{"compound": "amorphous In-Zn-O with In:Zn = 1:2", "system": "O atom (of a hydroxyl; neighbours Zn at 2.07 Å (which has 4 O), In at 2.17 Å (5 O), Zn at 2.21 Å (4 O); H at 0.974 Å; 0.97 Å from the defect) at an O vacancy holding two H (charge +2; as one H on metal and a hydroxyl; the missing O was bonded to 2 In and 2 Zn; nearest metals In at 2.1 Å, Zn at 2.1 Å, Zn at 2.4 Å, In at 2.8 Å and Zn at 3.0 Å)", "method": "LAK on r2SCAN geometries", "remark": "such values missed their lab check; a learned potential made the glass", "quadrupole coupling C_Q of ¹⁷O [MHz]": -6.49, "field-gradient asymmetry η": 0.19}
{"compound": "amorphous In-Ga-O with In:Ga = 1:5", "system": "O atom (bonded to 4 Ga; 3.94 Å from the defect) at an O vacancy holding two H (charge +2; as one H on metal and a hydroxyl; the missing O was bonded to 3 Ga; nearest metals Ga at 1.8 Å, Ga at 2.1 Å, Ga at 2.1 Å, Ga at 3.1 Å and Ga at 3.6 Å)", "method": "LAK on r2SCAN geometries", "remark": "such values missed their lab check; a learned potential made the glass", "quadrupole coupling C_Q of ¹⁷O [MHz]": -3.09}
{"compound": "amorphous InGaZnO_x (In/Ga/Zn molar ratio 1/4/1)", "system": "O atom (bonded to 2 In and 2 Ga; 2.99 Å from the defect) at an O vacancy holding two H (charge 0; as two H on metals; the missing O was bonded to 1 In, 1 Ga and 2 Zn; nearest metals Zn at 1.9 Å, Zn at 2.0 Å, In at 2.2 Å, Ga at 2.3 Å and Ga at 3.6 Å)", "method": "r2SCAN", "remark": "such values missed their lab check; a learned potential made the glass; includes a lasting rearrangement of the glass", "quadrupole coupling C_Q of ¹⁷O [MHz]": -2.74, "field-gradient asymmetry η": 0.81}
{"compound": "amorphous Ga-Zn-O with Ga:Zn = 2:1", "system": "O atom (bonded to 3 Ga; 2.81 Å from the defect) at an O vacancy (charge 0; the missing O was bonded to 2 Ga and 1 Zn; nearest metals Zn at 1.6 Å, Ga at 1.7 Å, Ga at 2.4 Å, Ga at 3.1 Å and Ga at 3.2 Å)", "method": "HSE06 on r2SCAN geometries", "remark": "such values missed their lab check; a learned potential made the glass", "quadrupole coupling C_Q of ¹⁷O [MHz]": 5.96}
{"compound": "amorphous Ga-Zn oxide (Ga:Zn = 5:1)", "system": "O atom (bonded to 2 Ga and 1 Zn; 3.74 Å from the defect) at interstitial H (charge -1; as a hydroxyl; nearest metals Zn at 2.2 Å, Ga at 2.6 Å, Ga at 2.7 Å, Ga at 2.8 Å and Ga at 2.9 Å)", "method": "LAK on r2SCAN geometries", "remark": "such values missed their lab check; a learned potential made the glass; metals trap two of the electrons; includes a lasting rearrangement of the glass", "quadrupole coupling C_Q of ¹⁷O [MHz]": -3.88}
{"compound": "amorphous In-Ga-O with In:Ga = 2:1", "system": "O atom (bonded to 1 In and 2 Ga; 2.56 Å from the defect) at an O vacancy holding two H (charge 0; as two H on metals; the missing O was bonded to 4 In; nearest metals In at 2.2 Å, In at 2.2 Å, In at 2.3 Å, In at 2.4 Å and Ga at 3.7 Å)", "method": "LAK on r2SCAN geometries", "remark": "such values missed their lab check; a learned potential made the glass", "quadrupole coupling C_Q of ¹⁷O [MHz]": 4.89}
{"compound": "amorphous InGaZnO_x (In/Ga/Zn molar ratio 3/2/1)", "system": "O atom (bonded to 2 In and 2 Ga; 3.03 Å from the defect) at an O vacancy holding two H (charge +2; as one H on metal and a hydroxyl; the missing O was bonded to 1 In, 1 Ga and 1 Zn; nearest metals Zn at 1.9 Å, Ga at 1.9 Å, In at 2.3 Å, Ga at 3.3 Å and In at 3.7 Å)", "method": "HSE06 on r2SCAN geometries", "remark": "such values missed their lab check; a learned potential made the glass", "quadrupole coupling C_Q of ¹⁷O [MHz]": 3.16}
{"compound": "amorphous InGaZnO_x (In/Ga/Zn molar ratio 3/1/1)", "system": "O atom (bonded to 3 In; 3.43 Å from the defect) at interstitial H (charge -1; as a hydroxyl; nearest metals In at 2.4 Å, In at 2.7 Å, In at 2.7 Å, In at 3.0 Å and Ga at 3.2 Å)", "method": "r2SCAN", "remark": "such values missed their lab check; a learned potential made the glass; the structure isn't a minimum in HSE06; it may ionize in a larger cell; metals trap two of the electrons, and in HSE06 such forms are almost never as stable as charge +1", "quadrupole coupling C_Q of ¹⁷O [MHz]": 3.62, "field-gradient asymmetry η": 0.70}